Computed values

* InPdMg4 [I422, tetragonal]: PBEsol softest optical mode frequency at q = 0 (negative if unstable) 90.63 cm⁻¹
* HgZnCu4Cd2Ba2 [C222, orthorhombic]: HSE06 formation energy from the elements -0.1 eV atom⁻¹
* InAlSe4 [C2/m, monoclinic]: r²SCAN+rVV10 hole conductivity effective mass (directional harmonic mean) 0.595 mₑ
* Ru4NbMoTi2 [P4/mmm, tetragonal]: rev-vdW-DF2 formation energy from the elements -0.3 eV atom⁻¹
* BaZnOSe [P63mc]: MACE-MPA-0+D3(BJ) (machine-learned potential) softest optical mode frequency at q = 0 (negative if unstable) 46.86 cm⁻¹
* Al3MoHf2 [R-3m, rhombohedral]: PBEsol V/N 17 Å³ per atom
* PtTe2 [P-3m1, trigonal], +2.25% shear, axes [1-100] and [11-20]: HSE06 (remark: without LO-TO splitting) top zone-centre optical mode 179 cm⁻¹
* CrB-type YSi, under uniaxial strain of +0.8% in the [100] direction: r²SCAN+D3(BJ)-ATM electronic density of states near the Fermi level (within about 0.2 eV) 0.473 states/eV per atom, Fermi velocity averaged over the Fermi surface 4.786 10⁵ m/s, strain energy 0.617 meV/atom, uniaxial stress (tension positive) 1.176 GPa
* Hf3ZrO [Pm-3m]: LDA ν (Hill average) 0.277, polycrystalline P-wave velocity 4.613 km/s, polycrystalline transverse sound velocity 2.563 km/s, θ_D from the mean sound velocity 329.2 K
* VSr3PO8 [R3m, rhombohedral], at a pressure of 10 GPa: HSE06 relative volume change -8.772 %
* CaSr7P4 [R3m, rhombohedral]: rVV10 compression modulus 18 GPa
* InCaCl3 [Cmcm, orthorhombic]: PBEsol V/N 27 Å³ per atom
* AlInSTe [Pm, monoclinic], -0.5% isotropic strain within the (001) plane: r²SCAN0 computed bandgap 1.8 eV
* AuBa2P [Fm-3m, cubic]: PBEsol hole conductivity effective mass (directional harmonic mean) 0.214 mₑ, isotropic shear modulus μ (Hill approximation) 24.99 GPa, Young's modulus (Voigt–Reuss–Hill average) 62.99 GPa, C11 84.54 GPa, C12 23.43 GPa
* Sc3As2S [P-3m1, trigonal], +1.2% isotropic strain within the (0001) plane: LDA softest optical mode frequency at q = 0 (negative if unstable) 126.9 cm⁻¹
* B2Al4AsSb5 [P3m1], +2.25% shear strain between [0001] and [1-100]: PET-OMAD-S (machine-learned potential) (remark: without LO-TO splitting) top zone-centre optical mode 544 cm⁻¹
* SnHfS4 [P3m1, trigonal]: GW (G0W0 from HSE06) computed bandgap 2.4 eV
* ZnO [P42/mnm]: HISS+SOC computed minimum direct band gap 3.405 eV [experiment: ZnO (P63mc): band gap = 3.2 eV (300 K)]
* Zn2SnRb2Te4 [C2/m, monoclinic]: HSE06 computed minimum direct band gap 1.423 eV
* PdScF6 [P-1, triclinic]: PET-OMat-S (machine-learned potential) softest optical mode frequency at q = 0 (negative if unstable) 93.91 cm⁻¹
* NaLuRuH6 [F-43m]: r2SCAN static k value 12
* Ni5Mn [Cmmm, orthorhombic], +3.38% shear, axes [100] and [010]: SOGGA magnetic moment per atom 1.0 μB per atom
* CuSn2O2Cl2 [C2/m, monoclinic]: rVV10 magnetic moment per atom 0.1 μB per atom
* MgGeN2 [I-42d, tetragonal]: SG4 softest optical mode frequency at q = 0 (negative if unstable) 248.8 cm⁻¹, ε_∞ (isotropic average) 5.137, orientationally averaged refractive index in the long-wavelength limit 2.267, birefringence (n_e − n_o) 0.092
* Sr4P3N [Cm]: HSE06 (remark: doubtful: the cell and its end members may not have kept one structure) alloy formation enthalpy from the C2/m parent compounds SrN and SrP 8.348 meV/atom
* AgIrTi4 [P4/mmm, tetragonal], at a pressure of 2 GPa: HSE06 electronic density of states near the Fermi level (within about 0.2 eV) 0.341 states/eV per atom
* Zn3MgS2Te2 [Amm2, orthorhombic]: PET-OMAD-S (machine-learned potential) formation energy from the elements -0.7 eV atom⁻¹
* TaAl2W3 [P4/mmm]: TPSS electronic density of states near the Fermi level (within about 0.2 eV) 0.695 states/eV per atom
* GaAlIn2N4 [Pc]: BEEF-vdW computed bandgap 1.1 eV
* TiAgNaF6 [P312, trigonal]: r2SCAN (remark: without LO-TO splitting) top zone-centre optical mode 583 cm⁻¹
* Sc4ZnMgO8 [R3m, rhombohedral]: r2SCAN mass per unit volume 3.994 g cm⁻³, mean nearest-neighbour distance 2.033 Å, a-axis lattice constant 6.203 Å, cell parameter along the c axis 14.88 Å, average distance from the Sc site to its first coordination shell 2.089 Å
* Fe4TiMg [F-43m, cubic]: EAM (force field) softest optical mode frequency at q = 0 (negative if unstable) 137.6 cm⁻¹